Computed values

Q: What does transition-state theory on optB88-vdW//r²SCAN+rVV10 give for the reaction Ru(CO)3(dmbd·H)* + H2 → Ru(CO)2(dmbd·H)(H2)* + CO on TiN(111), with a full layer of O in the places of the next N, and H on one O in three, carrying the product of O-H* + Ru(dmbd)(CO)3 → O-Ru(CO)3(dmbd·H)* (0.93 nm² supercell, gas pressure 10 Pa) (remark: not checked against measurements)?
A: The log10 of the reaction probability per collision (250 °C) is -7.1.

Task: estimate the transition-state theory on r²SCAN+rVV10 result for the reaction [C4H9S]* + CoCp2 → C5H5* + [C4H9S]Co(C5H5) (CoCp2 = bis(cyclopentadienyl)cobalt) at a full inhibitor layer of butanethiol (bound by BuSH → C4H9S* + ½ H2; 5.7 per nm²) on Ru (0001), bare (1.57 nm² supercell, gas pressure 10 Pa) (remark: not checked against measurements; from a constrained structure, not a true saddle; with estimated vibrations).
Answer: log10 of the prefactor of the reaction from the adsorbed state in s⁻¹ (250 °C) 11.7 and log10 of the rate constant of the reaction from the adsorbed state in s⁻¹ (250 °C) -41.5

Q: What does rev-vdW-DF2//r²SCAN+rVV10 give for dicarbonyl(methylcyclopentadienyl)(nitrosyl)molybdenum adsorbed on a full inhibitor layer of butanethiol (bound by BuSH → C4H9S* + ½ H2; 6.1 per nm²), less one molecule per cell, on W (110), bare (1.48 nm² of surface per supercell) (remark: not checked against measurements; it binds more strongly between the inhibitors; the reference layer relaxed to a lower form)?
A: The molecular adsorption energy (negative if bound) is -0.56 eV.

Task: estimate the transition-state theory on r²SCAN+rVV10 result for GaCl3 adsorbed on a full inhibitor layer of aniline (bound by aniline + OH* → C6H6N* + H2O; 4.2 per nm²), less one molecule per cell, on a-HfO₂ with an OH site density of 6.7 sites/nm² (1.19 nm² supercell, gas pressure 10 Pa) (remark: not checked against measurements; one patch of a glass that a learned potential made; with estimated vibrations).
Answer: log10 of the equilibrium fractional coverage by the intact molecule, ignoring reactions (250 °C) -2.2

Q: What does r²SCAN+rVV10 give for the reaction Mo(CO)2(NO)* + H2 → Mo(CO)(NO)(H2)* + CO on methylated amorphous SiO2 (a model of SiOCH), with 2.8 Si-CH3 and 1.4 OH per nm², carrying the product of O-H* + Mo(MeCp)(CO)2(NO) → O-Mo(CO)2(NO)* + MeCpH (1.45 nm² cell) (remark: one patch of a glass that a learned potential made; the slab may have a lower form)?
A: The Bader charge of the reacting Mo atom at the transition state is 1.66 e and the Bader charge of the reacting C atom at the transition state is 1.14 e.

Q: What does transition-state theory on optB88-vdW//r²SCAN+rVV10 give for the reaction [C4H9S]* + HfCl4 → Cl* + [C4H9S]HfCl3 at a full inhibitor layer of butanethiol (bound by BuSH → C4H9S* + ½ H2; 5.6 per nm²), less one molecule per cell, on bare Cu(110) (1.08 nm² cell, gas at 10 Pa) (remark: not checked against measurements; from a constrained structure, not a true saddle; the products lie above the transition state; the top may be a constrained point on the way into the layer; with estimated vibrations)?
A: The Arrhenius activation energy of the reaction from the adsorbed state (250 °C) is 0.70 eV, the log10 of the rate constant of the reaction from the adsorbed state in s⁻¹ (250 °C) is 5.9 and the log10 of the reaction probability per collision (250 °C) is -7.4.